Simulation summary

silicon diffusion along the Σ5 (310)[001] symmetric tilt grain boundary in fcc aluminum by r²SCAN (remark: this method missed its lab check) → energy barrier for migration along [001] of the pair formed by Si on an Al site and an Al vacancy 0.53 eV, energy barrier for migration along [1-30] of the pair formed by Si on an Al site and an Al vacancy 0.73 eV, Em(Si_i) along [001], interstitial or interstitialcy 0.39 eV, Em(Si_i) along [1-30], interstitial or interstitialcy 0.83 eV